Simulation summary

Calculations on Ce4N2SCl [P2/m] with DFT (r2SCAN) yield a cell volume per atom of 20.4 Å³ per atom.

Calculations on La₃PdO [Pnma, no. 62] with DFT (r2SCAN) yield a NN La–O separation of 2.58 angstrom and a NN La–Pd separation of 2.97 angstrom.

With r2SCAN+U, we obtain for MgMnO(PO₄) [Cc, no. 9] a B/G of 2.28, a P-wave velocity VP of 7.18 km/s, a vt of 3.77 km/s, a mean acoustic wave velocity of 4.22 km/s, a Debye temperature of 567 K and a lower limit of lattice thermal conductivity of 1.7 W/(m K).

With DFT (r2SCAN), we obtain for HfTi₅ [P-62m, no. 189] a bulk modulus B0 of 115 GPa.

With r2SCAN+U+rVV10, we obtain for CsGeVI₆ [C2, no. 5] a NN V–I separation of 2.78 angstrom, a NN Ge–I separation of 2.95 angstrom and a NN Cs–I separation of 3.77 angstrom.

Calculations on CaAg₁₀Ga₂ [Fmmm, no. 69] with DFT (r2SCAN) yield an average Bader volume per Ca atom of 14.8 Å³, an average Bader volume per Ag atom of 19.3 Å³ and an average Bader volume per Ga atom of 16.0 Å³.

Calculations on Sc2S [P63/mmc] with DFT (r2SCAN) yield a magnetisation μ0M of 0.27 T and a spin polarization ratio at the Fermi level of -54 %.

Calculations on AgTa₂O₆ [C2/m, no. 12] with DFT (r2SCAN) yield a magnitude of ms(Ag) with SOC of 0.43 Bohr magnetons.

Calculations on Sc4Co2Ni [R-3m] with DFT (r2SCAN) yield a n(Sc 3d) per atom summed over filled states of 1.9, an EF-referenced center of mass of the occupied Sc 3d partial DOS of -1.69 eV, a n(Co 3d) per atom summed over filled states of 8.0, an EF-referenced center of mass of the occupied Co 3d partial DOS of -1.61 eV, a n(Ni 3d) per atom summed over filled states of 8.8 and an EF-referenced center of mass of the occupied Ni 3d partial DOS of -2.18 eV.

With DFT (r2SCAN), we obtain for LaMgZn₄ [P6/mmm, no. 191] a modulus of rigidity of 42.3 GPa, a modulus of elasticity of 105 GPa, a negative ratio of transverse to axial strain of 0.24, a ρ of 5.93 g/cm^3, an inverse volume compressibility of 66.8 GPa and a universal elastic anisotropy (AU) of 0.04.

Calculations on CoRhIr₂ [Cm, no. 8] with DFT (r2SCAN) yield an average Bader volume per Co atom of 9.9 Å³, an average Bader volume per Rh atom of 13.4 Å³ and an average Bader volume per Ir atom of 15.1 Å³.

With DFT (r2SCAN), we obtain for ErAl₃ (erbium trialuminide) [R-3m, no. 166] an average net Bader charge per Er atom of 1.17 e and an average net Bader charge per Al atom of -0.39 e.